Computed values

Li2CeUF8 (#82)
functional: r2SCAN+U
net magnetization: 0.33 μB per atom